First-principles data

At the PBEsol level, Ca₃Mg₆Sb₂NAs₃ [P31m] shows a harmonic average of the effective mass of holes over crystal directions of 0.326 mₑ. According to LDA, MnAgCuAl [F-43m] (ε_biax = +1% in the (001) plane) has a total magnetic moment per atom of 0.88 μB per atom.